DFT results

SiC (polytype 4H, P63mc) with 7.6×10²⁰ cm⁻³ of Al impurities at 1.56% occupancy of the C sublattice, neutral dopant in a periodic supercell, hexagonal site with 4 Si neighbors, undoped r2SCAN lattice parameters, 3m site symmetry, without SOC by LAK on r2SCAN geometries (remark: not checked against measurements) -> theoretical band gap E_g of the undoped host 3.008 eV
4H-SiC (P63mc) with Sb on 2.78% of the C sites (1.3×10²¹ cm⁻³), periodic array of neutral dopants, site beside 4 Si (hexagonal), at the undoped r2SCAN lattice, site symmetry 3m, no spin-orbit coupling by HSE06 on r2SCAN geometries (remark: not checked against measurements) -> theoretical band gap E_g of the undoped host 3.137 eV
InGaZnO4 (R3m) containing 3.1×10²¹ cm⁻³ of Y_Zn defects (25% of Zn sites), Ga and Zn ordered into separate layers, periodic impurities in the neutral charge state, lattice vectors from r2SCAN before doping, SOC off by DFT (r2SCAN) (remark: not checked against measurements) -> theoretical band gap E_g of the undoped host 1.748 eV
SiGe:In (F-43m, [In] = 1.5×10²¹ cm⁻³, 6.25% of the Si sublattice), ordered alloy phase, periodic dopants in the neutral charge state, undoped r2SCAN lattice vectors, spin-orbit effects omitted by DFT (r2SCAN) (remark: not checked against measurements) -> theoretical band gap E_g of the undoped host 0.774 eV
tetragonal SnO2 (P42/mnm) with 3.12% of the O atoms replaced by Cl (1.7×10²¹ cm⁻³), periodically arranged neutral dopants, cell fixed to the undoped r2SCAN one, site point group mm2, spin-orbit interaction omitted by HSE06 on r2SCAN geometries (remark: not checked against measurements) -> theoretical band gap E_g of the undoped host 2.827 eV
carbon-doped silicon (Fd-3m) with a substitutional dopant concentration of 9.2×10²⁰ cm⁻³ (1.85 at.%), periodic dopants in the neutral charge state, lattice vectors of the r2SCAN-relaxed undoped host, spin-orbit effects omitted by LAK on r2SCAN geometries (remark: not checked against measurements) -> theoretical band gap E_g of the undoped host 1.136 eV
InP (F-43m) with Be replacing 3.7% of the In atoms (7.3×10²⁰ cm⁻³), without spin-orbit coupling, r2SCAN+rVV10 cell size and shape kept as before doping, periodically spaced neutral dopants by LAK on r2SCAN geometries (remark: not checked against measurements) -> theoretical band gap E_g of the undoped host 1.599 eV
bismuth-doped germanium (Fd-3m) with a substitutional dopant concentration of 6.8×10²⁰ cm⁻³ (1.56 at.%), neutral dopants in a periodic supercell, undoped r2SCAN lattice parameters, without SOC, CBM taken at L by TASK on r2SCAN geometries (remark: not checked against measurements; the band edge that is followed isn't the host's outermost in this method) -> theoretical band gap E_g of the undoped host 0.785 eV
hexagonal SiC (4H, P6₃mc) with 1.3×10²¹ Al atoms/cm³ occupying 2.78% of the C positions, neutral impurity under periodic boundary conditions, cubic-like (k) site surrounded by 4 Si, site-symmetry group 3m, cell held at the undoped r2SCAN lattice, without spin-orbit coupling by HSE06 on r2SCAN geometries (remark: not checked against measurements) -> theoretical band gap E_g of the undoped host 3.137 eV
silicon-doped germanium (Fd-3m) with a substitutional dopant concentration of 6.8×10²⁰ cm⁻³ (1.56 at.%), neutral dopants in a periodic supercell, undoped r2SCAN lattice parameters, without SOC, CBM taken at L by DFT (r2SCAN) (remark: not checked against measurements; the band edge that is followed isn't the host's outermost in this method) -> theoretical band gap E_g of the undoped host 0.448 eV
Ge (Fd-3m) with Si on 0.781% of the Ge sites (3.4×10²⁰ cm⁻³), periodic array of neutral dopants, at the undoped r2SCAN lattice, no spin-orbit coupling, conduction band edge taken at L by DFT (r2SCAN) (remark: not checked against measurements; the band edge that is followed isn't the host's outermost in this method) -> theoretical band gap E_g of the undoped host 0.448 eV
P63mc phase of GaN incorporating 1.2×10²¹ Zn atoms per cm³ in place of 2.78% of its Ga atoms, periodic dopants in the neutral charge state, lattice vectors of the r2SCAN-relaxed undoped host, spin-orbit effects omitted by LAK on r2SCAN geometries (remark: not checked against measurements) -> theoretical band gap E_g of the undoped host 2.704 eV